Calculated properties

monoclinic C4 Hf1 Sc5 (C2/m) was studied in DFT-r2SCAN, where its magnetization M equals 0.11 μB per atom.

Within DFT-r2SCAN, tetragonal Ga1 Hf1 Ti2 (P4/mmm) is found to have a magnetization M of 0.00 μB per atom.

Within DFT-r2SCAN, triclinic O6 Ru1 Sr3 (P1) is found to have a magnetization M of 0.07 μB per atom.

hexagonal Mn6 Sn6 Y1 (P6/mmm) was studied in DFT-r2SCAN, where its magnetization M equals 1.60 μB per atom.

PbHgPaBr6 (P-31c) was studied in r2SCAN+rVV10, where its magnetization M equals 0.11 μB per atom.

Within DFT-r2SCAN, tetragonal Au1 Co2 Y3 (P4/mmm) is found to have a magnetization M of 0.00 μB per atom.

Ca3W2Si3O12 (Ia-3d) was studied in r2SCAN+U, where its magnetization M equals 0.00 μB per atom.

tetragonal Cu1 Rh5 Zn4 (P4/mmm) was studied in DFT-r2SCAN, where its magnetization M equals 0.10 μB per atom.

Within DFT-r2SCAN, cubic Fe1 Nb6 Sn1 (Pm-3) is found to have a magnetization M of 0.00 μB per atom.

trigonal Ga3 Ir2 Ni1 (P-3m1) was studied in DFT-r2SCAN, where its magnetization M equals 0.00 μB per atom.

Within DFT-r2SCAN, monoclinic Ir1 O7 Y3 (P21/m) is found to have a magnetization M of 0.00 μB per atom.

Within DFT-r2SCAN, orthorhombic Mg3 Sc13 (Amm2) is found to have a magnetization M of 0.47 μB per atom.

Within r2SCAN+U, monoclinic Ca1 O6 Sb1 W1 (C2/c) is found to have a magnetization M of 0.00 μB per atom.

Within DFT-r2SCAN, cubic K2 Np1 O6 Pu1 (Fm-3m) is found to have a magnetization M of 0.00 μB per atom.

monoclinic CoGeO3 was studied in r2SCAN+U, where its magnetization M equals 0.00 μB per atom.

monoclinic Co1 Ga2 In1 O6 (C2/c) was studied in r2SCAN+U, where its magnetization M equals 0.00 μB per atom.

monoclinic Ge2 Ru1 Y2 (C2/m) was studied in DFT-r2SCAN, where its magnetization M equals 0.04 μB per atom.

Within DFT-r2SCAN, cubic Cd3 Cs4 F12 Na1 (Im-3m) is found to have a magnetization M of 0.05 μB per atom.

rhombohedral Se8 Ta1 V3 (R-3m) was studied in r2SCAN+rVV10, where its magnetization M equals 0.34 μB per atom.

triclinic Ag2 Rh1 S6 V2 (P-1) was studied in DFT-r2SCAN, where its magnetization M equals 0.00 μB per atom.

Within r2SCAN+rVV10, CeNpPO (Cmc21) is found to have a magnetization M of 1.43 μB per atom.

triclinic Cs4 O17 Pu3 Si4 (P1) was studied in r2SCAN+U, where its magnetization M equals 0.36 μB per atom.

triclinic F5 Pd1 Ru1 (P-1) was studied in DFT-r2SCAN, where its magnetization M equals 0.43 μB per atom.

monoclinic F12 Rb2 Sr1 V3 (C2/m) was studied in r2SCAN+U, where its magnetization M equals 0.39 μB per atom.

SrCr10O15 (Cmce) was studied in r2SCAN+U, where its magnetization M equals 0.00 μB per atom.

Within r2SCAN+U, triclinic Cr4 F9 O3 (P1) is found to have a magnetization M of 0.56 μB per atom.

tetragonal C1 Fe2 Mn1 Zn1 (P4/mmm) was studied in DFT-r2SCAN, where its magnetization M equals 0.00 μB per atom.

tetragonal Ca1 Rh1 Sb2 (P4/nmm) was studied in DFT-r2SCAN, where its magnetization M equals 0.07 μB per atom.

Within r2SCAN+rVV10, BaCuNpSe3 (P21/m) is found to have a magnetization M of 0.67 μB per atom.

C12H24MnN10O8 (P-1) was studied in r2SCAN+rVV10, where its magnetization M equals 0.09 μB per atom.

Within DFT-r2SCAN, orthorhombic Co1 La1 Ni4 (Cmmm) is found to have a magnetization M of 0.54 μB per atom.

orthorhombic Co5 Mn1 Sc6 (Immm) was studied in DFT-r2SCAN, where its magnetization M equals 0.40 μB per atom.